Within PET-OMat-S (machine-learned potential), Al₃In₃N₃P₂As [P1, No. 1] is found to have a bulk modulus of 78 GPa. Within r²SCAN+SOC, La₄BiS₇ [P4̄m2, No. 115] (under an applied pressure of 3 GPa) is found to have a density of states within about 0.4 eV of the Fermi level of 0.216 states/eV per atom.